Calculated properties

rearranged form of bare monoclinic HfO2(001), then modified (O replaced by 2 Cl: 0.9 per nm²), recoil ejection of Cl from the surface, kick along the outward normal to the Cl atom, which has 1 Cl-Hf bond to the surface and is outermost, 1.06 nm² cell at 0 K, one trajectory after a recoil of 6.837 eV | r2SCAN molecular dynamics (remark: the fragment may still share charge with the slab where its flight was stopped) | maximum attractive force on the departing Cl atom: 2.41 eV/Å | height of the Cl atom above its initial position when the force peaks: 0.79 Å | ejection angle from the surface normal as the Cl clears the surface: 17 ° | E_∥ of Cl as it clears the surface: 0.16 eV | slab kinetic energy as the Cl atom clears the surface: 0.18 eV | maximum substrate atom displacement at the moment of Cl escape: 0.49 Å